First-principles data

## Al2O3 in No. 167, cleavage through a sheet of interstitial H in the (01-12) plane, corundum-type structure, 2.05 H per nm² or 1 per 2 primitive cells of the plane, neutral cell, cut between atomic planes 1.35 Å apart, with O outermost on both sides
r²SCAN results
remark: not checked against measurements; may depend on the slab's thickness
E_seg per H atom (bulk → relaxed cleavage surface, negative values weaken cohesion): -2.09 eV
relative change in relaxed W_sep vs. the pure crystal: -17.4 %
Griffith work of fracture after relaxation (both fracture surfaces together): 3.25 J m⁻²